amorphous In-Ga-Zn oxide (In:Ga:Zn = 3:1:2), O atom (bonded to 1 In, 1 Ga and 1 Zn; 2.42 Å from the defect) at interstitial H (charge -1; as a hydroxyl; nearest metals In at 2.4 Å, In at 2.5 Å, Ga at 2.6 Å, Zn at 2.7 Å and Zn at 2.8 Å) by DFT-r2SCAN (remark: such values missed their lab check; a learned potential made the glass; metals trap two of the electrons, and in HSE06 such forms are almost never as stable as charge +1) => electric quadrupole coupling constant C_Q of the O-17 nucleus 5.18 MHz, asymmetry parameter η of the electric field gradient tensor 0.52
a-InGaZnO₄ model prepared by cooling at 270 K/ps, In atom (bonded to 6 O; 2.59 Å from the defect) at interstitial H (charge -1; as a hydroxyl; nearest metals Ga at 2.4 Å, In at 2.6 Å, In at 2.6 Å, Zn at 3.0 Å and Ga at 3.2 Å) by HSE06 on r²SCAN geometries (remark: such values missed their lab check, which had only other elements; a learned potential made the glass; it may ionize in a larger cell; metals trap two of the electrons, and in HSE06 such forms are almost never as stable as charge +1; includes a lasting rearrangement of the glass) => QCC C_Q for In-115 -197 MHz
Si-I, substitutional Li, q = -1, spin state 2S = 2 by DFT-r2SCAN (remark: rough, as its electronic state depends on the k-points) => off-center displacement of Li 0.03 angstrom
Al₀.₆₇Sc₀.₃₃N (wurtzite), Ga content 33.3% of cation sites, zero external stress, single Sc₁₆Al₁₆Ga₁₆N₄₈ SQS cell, concerted ferroelectric switching via layered hexagonal geometry by DFT-PBEsol (remark: the same calculation in r2SCAN+rVV10 missed its lab check; real films switch at far lower fields) => intrinsic coercive field from the maximum slope of the switching path, forward 14.1 MV/cm, theoretical intrinsic coercivity from the steepest slope of the polarization-reversal path, backward 14.4 MV/cm